DFT results

| Formula | Symmetry | Case | Theory | Remark | Result |
|---|---|---|---|---|---|
| Co | Fm-3m | adsorbed atomic F on the (111) surface, unreconstructed, with the B step (close-packed, with a triangular microfacet), on the vicinal (332) surface with terraces 11.3 Å wide, one F per 7.3 Å of step, with F in the terrace's middle, in an hcp hollow, bonded to 3 Co of the terrace | PBEsol | - | height relative to the unrelaxed terrace 1.43 angstrom; minimum F-Co distance 2.03 angstrom |
| zinc-blende GaAs | F-43m | Ga on As's site next to Zn on Ga's site, charge 0, spin 1/2, about Cs symmetry, nucleus: Ga with 3 As at 2.42 to 2.47 Å and 1 Ga at 2.50 Å, 2.5 Å from the atom with the most spin, mean of 2 alike | r2SCAN on HSE06 geometries | probably depends on the cell's size; the isotropic part lacks core polarization; in a test radical the isotropic part was over 25% off the all-electron value | A$_{iso}$(⁶⁹Ga) 146 MHz; dipolar hyperfine coupling T(⁶⁹Ga) (A∥ = A$_{iso}$ + 2T) 38.9 MHz |
| elementary step HCOOH* → COOH* + H* on EtCp-covered Mo(110) (2.3 EtCp nm⁻²) | - | simulation cell of 1.75 nm² in the surface plane | optB88-vdW//rev-vdW-DF2 | not checked against measurements | reaction energy E$_{rxn}$, non-interacting separate adsorbates -0.25 eV |
| amorphous mixed oxide of indium, gallium and zinc in the atomic proportions 1:1:2 | - | O atom (bonded to 2 In and 1 Ga; to 2 In, 1 Ga and 1 Zn without the defect; 2.61 Å from the defect) at an O vacancy holding one H (charge -1; as H on metal; the missing O was bonded to 1 In, 1 Ga and 2 Zn; nearest metals In at 2.0 Å, Zn at 2.0 Å, Zn at 2.1 Å, Ga at 2.2 Å and Zn at 3.4 Å) | LAK on r2SCAN geometries | such values missed their lab check; a learned potential made the glass; metals trap two of the electrons, and in HSE06 such forms are almost never as stable as charge +1 | ¹⁷O quadrupolar coupling constant C_Q 4.09 MHz |